DFT results

compound & symmetry & system & lab value & functional & remark & result \\
\hline
B2NP & P-4m2 & (110) in-plane biaxial strain of +2.4% & - & PET-OMat-S (machine-learned potential) & - & mean phonon thermal conductivity κ_ph at a temperature of 300 K 47.47 W/(m·K); phonon thermal conductivity κ_ph in the plane normal to c at room temperature 51.11 W/(m·K); κ_L along the c axis at room temperature 40.17 W/(m·K); isotropic average of the lattice thermal conductivity tensor at room temperature in the absence of isotopic disorder 49.41 W/(m·K) \\
NbCoSi & F-43m & ε_[111] = +3%, uniaxial & - & PET-OMat-S (machine-learned potential) & - & mean phonon thermal conductivity κ_ph at a temperature of 300 K 27.14 W/(m·K); phonon thermal conductivity κ_ph in the plane normal to c at room temperature 27.67 W/(m·K); κ_L along the c axis at room temperature 26.08 W/(m·K); isotropic average of the lattice thermal conductivity tensor at room temperature in the absence of isotopic disorder 27.26 W/(m·K) \\
Al4Sb3As & P-43m & - & - & PET-OMat-S+D3(BJ) (machine-learned potential) & - & mean phonon thermal conductivity κ_ph at a temperature of 300 K 31.58 W/(m·K); isotropic average of the lattice thermal conductivity tensor at room temperature in the absence of isotopic disorder 32.16 W/(m·K) \\
ordered AlP0.5Sb0.5 & I-42d & - & - & PET-MAD-S 1.6 (machine-learned potential) & - & mean phonon thermal conductivity κ_ph at a temperature of 300 K 25.61 W/(m·K); phonon thermal conductivity κ_ph in the plane normal to c at room temperature 26.27 W/(m·K); κ_L along the c axis at room temperature 24.28 W/(m·K); isotropic average of the lattice thermal conductivity tensor at room temperature in the absence of isotopic disorder 25.92 W/(m·K) \\
Al3B2P5 & Imm2 & - & - & PET-OMat-S (machine-learned potential) & - & mean phonon thermal conductivity κ_ph at a temperature of 300 K 39.96 W/(m·K); isotropic average of the lattice thermal conductivity tensor at room temperature in the absence of isotopic disorder 40.30 W/(m·K) \\
ordered Ba0.5Sr0.5Cl2 & P4/mmm & superlattice period 1 + 1 & - & PET-MAD-S 1.6 (machine-learned potential) & - & mean phonon thermal conductivity κ_ph at a temperature of 300 K 1.915 W/(m·K); phonon thermal conductivity κ_ph in the plane normal to c at room temperature 2.064 W/(m·K); κ_L along the c axis at room temperature 1.617 W/(m·K); isotropic average of the lattice thermal conductivity tensor at room temperature in the absence of isotopic disorder 1.927 W/(m·K) \\
AlSiCN & P3m1 & at 8 GPa & - & PET-MAD-S 1.6 (machine-learned potential) & - & mean phonon thermal conductivity κ_ph at a temperature of 300 K 332.0 W/(m·K); phonon thermal conductivity κ_ph in the plane normal to c at room temperature 364.1 W/(m·K); κ_L along the c axis at room temperature 267.9 W/(m·K); isotropic average of the lattice thermal conductivity tensor at room temperature in the absence of isotopic disorder 343.0 W/(m·K) \\
CuPt-ordered In0.5Al0.5P & - & 3 GPa & - & PET-OMat-S (machine-learned potential) & - & mean phonon thermal conductivity κ_ph at a temperature of 300 K 33.65 W/(m·K); phonon thermal conductivity κ_ph in the plane normal to c at room temperature 36.99 W/(m·K); κ_L along the c axis at room temperature 26.97 W/(m·K); isotropic average of the lattice thermal conductivity tensor at room temperature in the absence of isotopic disorder 33.75 W/(m·K) \\
Mg2ZnN2 & I4/mmm & - & - & r²SCAN & - & mean phonon thermal conductivity κ_ph at a temperature of 300 K 18.28 W/(m·K); phonon thermal conductivity κ_ph in the plane normal to c at room temperature 17.10 W/(m·K); κ_L along the c axis at room temperature 20.64 W/(m·K); isotropic average of the lattice thermal conductivity tensor at room temperature in the absence of isotopic disorder 19.52 W/(m·K) \\
ordered Ga0.8Al0.2N & I-4m2 & 4 GPa & - & r²SCAN & - & mean phonon thermal conductivity κ_ph at a temperature of 300 K 130.4 W/(m·K); phonon thermal conductivity κ_ph in the plane normal to c at room temperature 151.1 W/(m·K); isotropic average of the lattice thermal conductivity tensor at room temperature in the absence of isotopic disorder 148.6 W/(m·K) \\
Na4OBr2 & I4/mmm & - & - & r²SCAN & - & mean phonon thermal conductivity κ_ph at a temperature of 300 K 1.291 W/(m·K); phonon thermal conductivity κ_ph in the plane normal to c at room temperature 1.512 W/(m·K); κ_L along the c axis at room temperature 0.848 W/(m·K); isotropic average of the lattice thermal conductivity tensor at room temperature in the absence of isotopic disorder 1.292 W/(m·K) \\
ordered Si0.375Ge0.625 & P-43m & - & - & PBEsol & - & mean phonon thermal conductivity κ_ph at a temperature of 300 K 59.04 W/(m·K); isotropic average of the lattice thermal conductivity tensor at room temperature in the absence of isotopic disorder 67.99 W/(m·K) \\
ScAl5N6 & P-4m2 & -0.8% biaxial strain in the (110) plane & - & PET-MAD-S 1.6 (machine-learned potential) & - & mean phonon thermal conductivity κ_ph at a temperature of 300 K 114.7 W/(m·K); phonon thermal conductivity κ_ph in the plane normal to c at room temperature 142.0 W/(m·K); κ_L along the c axis at room temperature 60.14 W/(m·K); isotropic average of the lattice thermal conductivity tensor at room temperature in the absence of isotopic disorder 114.8 W/(m·K) \\
zincblende boron arsenide & - & ε_[001] = +1%, uniaxial & unstrained BAs (zincblende, F-43m): thermal conductivity = 11.4 W/(cm K), thermal conductivity = 1260 W/(m K) (single crystal, 298 K, isotopically pure 10B, highest of many spots, time-domain thermoreflectance) & PET-OMAD-S+D3(BJ) (machine-learned potential) & - & mean phonon thermal conductivity κ_ph at a temperature of 300 K 656.0 W/(m·K); phonon thermal conductivity κ_ph in the plane normal to c at room temperature 655.2 W/(m·K); κ_L along the c axis at room temperature 657.5 W/(m·K); isotropic average of the lattice thermal conductivity tensor at room temperature in the absence of isotopic disorder 703.8 W/(m·K) \\
ordered In0.75Ga0.25N & R3m & - & - & PET-OMat-S (machine-learned potential) & - & mean phonon thermal conductivity κ_ph at a temperature of 300 K 46.56 W/(m·K); phonon thermal conductivity κ_ph in the plane normal to c at room temperature 51.19 W/(m·K); isotropic average of the lattice thermal conductivity tensor at room temperature in the absence of isotopic disorder 47.39 W/(m·K) \\
Rb2CaZnF6 & Fm-3m & - & - & r²SCAN & - & mean phonon thermal conductivity κ_ph at a temperature of 300 K 2.009 W/(m·K); isotropic average of the lattice thermal conductivity tensor at room temperature in the absence of isotopic disorder 2.015 W/(m·K) \\
TiGeO4 & I-4m2 & - & - & PET-OMAD-S (machine-learned potential) & - & mean phonon thermal conductivity κ_ph at a temperature of 300 K 17.34 W/(m·K); phonon thermal conductivity κ_ph in the plane normal to c at room temperature 19.48 W/(m·K); κ_L along the c axis at room temperature 13.06 W/(m·K); isotropic average of the lattice thermal conductivity tensor at room temperature in the absence of isotopic disorder 17.60 W/(m·K) \\
wurtzite CdSe & P63mc & +1.12% shear strain between [1-100] and [0001] & unstrained CdSe (hexagonal, P63mc): thermal conductivity = 0.09 W/(cm K), thermal conductivity = 6.9 W/(m K) (single crystal, along c); unstrained CdSe (hexagonal, point group 6mm, P63mc): thermal conductivity = 6.2 W/(m K) (single crystal, in the basal plane, 293 K) & PET-MAD-S 1.6 (machine-learned potential) & - & mean phonon thermal conductivity κ_ph at a temperature of 300 K 6.745 W/(m·K); phonon thermal conductivity κ_ph in the plane normal to c at room temperature 6.673 W/(m·K); κ_L along the c axis at room temperature 6.889 W/(m·K); isotropic average of the lattice thermal conductivity tensor at room temperature in the absence of isotopic disorder 6.899 W/(m·K) \\
CdHgZn3Se5 & R3m & - & - & PBEsol & doubtful & mean phonon thermal conductivity κ_ph at a temperature of 300 K 2.128 W/(m·K); isotropic average of the lattice thermal conductivity tensor at room temperature in the absence of isotopic disorder 2.172 W/(m·K) \\
magnesium boron nitride (Mg3BN3) & P4/mmm & ε_[110] = -1.2%, uniaxial & - & PET-OMat-S (machine-learned potential) & - & mean phonon thermal conductivity κ_ph at a temperature of 300 K 13.26 W/(m·K); phonon thermal conductivity κ_ph in the plane normal to c at room temperature 15.21 W/(m·K); κ_L along the c axis at room temperature 9.345 W/(m·K); isotropic average of the lattice thermal conductivity tensor at room temperature in the absence of isotopic disorder 13.63 W/(m·K) \\
ordered In0.5Al0.5N & P-4m2 & 6 GPa & - & PET-MAD-S 1.6 (machine-learned potential) & doubtful & mean phonon thermal conductivity κ_ph at a temperature of 300 K 132.2 W/(m·K); phonon thermal conductivity κ_ph in the plane normal to c at room temperature 149.9 W/(m·K); κ_L along the c axis at room temperature 96.80 W/(m·K); isotropic average of the lattice thermal conductivity tensor at room temperature in the absence of isotopic disorder 134.1 W/(m·K) \\
BeCdSe2 & P-4m2 & - & - & r²SCAN & - & mean phonon thermal conductivity κ_ph at a temperature of 300 K 10.67 W/(m·K); phonon thermal conductivity κ_ph in the plane normal to c at room temperature 11.89 W/(m·K); κ_L along the c axis at room temperature 8.219 W/(m·K); isotropic average of the lattice thermal conductivity tensor at room temperature in the absence of isotopic disorder 11.23 W/(m·K) \\
ordered Mg0.75Zn0.25O & Pm-3m & (001) in-plane biaxial strain of +1% & - & PET-MAD-S 1.6 (machine-learned potential) & - & mean phonon thermal conductivity κ_ph at a temperature of 300 K 16.25 W/(m·K); phonon thermal conductivity κ_ph in the plane normal to c at room temperature 15.66 W/(m·K); κ_L along the c axis at room temperature 17.41 W/(m·K); isotropic average of the lattice thermal conductivity tensor at room temperature in the absence of isotopic disorder 16.77 W/(m·K) \\
NaSnAs & P63mc & - & - & r2SCAN+D3(BJ) & - & mean phonon thermal conductivity κ_ph at a temperature of 300 K 2.453 W/(m·K); phonon thermal conductivity κ_ph in the plane normal to c at room temperature 2.946 W/(m·K); κ_L along the c axis at room temperature 1.466 W/(m·K); isotropic average of the lattice thermal conductivity tensor at room temperature in the absence of isotopic disorder 2.484 W/(m·K) \\